crystal & space group & case & theory & remark & E$_f$ [eV per atom] \\
\hline
ordered Mg$_{0.5}$Cd$_{0.25}$Zn$_{0.25}$Se & #8 & - & PBEsol & - & -0.90 \\
Y3Cu3AlIn2 & Amm2 & - & r2SCAN & - & -0.51 \\
scandium orthotantalate (ScTaO$_4$) & #10 & 2D sheet, layer count 1 & LDA & doubtful: it includes the strain energy of another functional's geometry & -3.32 \\
Rh$_3$Ru$_{11}$ & #156 & - & HSE06 & - & 0.01 \\